Computed values

TaB2 [P6/mmm], Si_{i} center / optB86b-vdW on r2SCAN geometries (remark: not checked against measurements; it pushes an atom of B off its site) / heat of solution of Si from bulk silicon 7.76 eV
TiN [Fm-3m], Ir_{N} center, element-rich limits at μi = μi(pure element) or where a vacancy formation energy reaches zero, other compounds neglected / optB86b-vdW on r2SCAN geometries (remark: not checked against measurements) / Ir impurity formation energy in the Ti-rich limit, referenced to bulk Ir 4.81 eV / Ir impurity formation energy in the N-rich limit, referenced to bulk Ir 7.32 eV
IrSi [Pnma], Cr_{Si} center / r2SCAN meta-GGA (remark: not checked against measurements) / solution energy of Cr relative to bulk Cr and bulk Si 2.41 eV
Ti2AlN [P63/mmc], Ge on N's site / PBEsol on r2SCAN geometries (remark: not checked against measurements) / solution energy of Ge relative to bulk Ge and N2 6.35 eV
NbAl3 [I4/mmm], Mg on Al's site, the lowest of the inequivalent sites, rich limits set by the pure elements or spontaneous vacancies, ignoring other compounds / optB86b-vdW on r2SCAN geometries (remark: not checked against measurements) / Mg impurity formation energy in the Nb-rich limit, referenced to bulk Mg 0.26 eV / Mg impurity formation energy in the Al-rich limit, referenced to bulk Mg 0.81 eV
Nb2N [P-31m], Pt_{Nb} center, element-rich limits at μi = μi(pure element) or where a vacancy formation energy reaches zero, other compounds neglected / r2SCAN meta-GGA (remark: not checked against measurements) / Pt impurity formation energy in the Nb-rich limit, referenced to bulk Pt 2.40 eV / Pt impurity formation energy in the N-rich limit, referenced to bulk Pt 0.82 eV
TiAlN2 [I41/amd], interstitial P, most stable site, P takes a site of N and pushes that atom out, P next to 3 Al and 3 Ti and 2 N, host N displaced off the lattice sites, P taken from PH3 with release of H2 / r2SCAN meta-GGA (remark: not checked against measurements; the small cell strains the interstitial, raising its energy) / heat of solution without zero-point correction 7.67 eV / ZPE-corrected solution energy 7.51 eV
Fe interstitial in hydrogenated amorphous silicon nitride (a-SiN:H, 20 at.% H), charge state q = +2, electron chemical potential at midgap, average over the cells' most stable sites / HSE06 on r2SCAN geometries (remark: not checked against measurements; the glass is a bond-switching model; the guest binds to a flaw of the glass in some cells) / insertion energy relative to an isolated Fe atom -1.53 eV